Calculated properties

crystal  symmetry  theory  remark  result
K2NiTe2  C2/m  r²SCAN  -  hole effective mass (harmonic mean over directions) 2.353 mₑ; G_Hill 9.88 GPa; modulus of elasticity (Hill average) 26.31 GPa; Voigt-Reuss-Hill Poisson ratio ν_VRH 0.332; v_L (polycrystal) 3.072 km/s; polycrystalline shear wave velocity 1.541 km/s
Bi₃SbSi₆S₁₈  P3  r²SCAN  doubtful  hole effective mass (harmonic mean over directions) 1.284 mₑ
YCuO₃  Pbcm  r²SCAN  -  hole effective mass (harmonic mean over directions) 1.249 mₑ
Li₂ThBr₆  P-31m  r2SCAN+D3(BJ)  doubtful  hole effective mass (harmonic mean over directions) 1.341 mₑ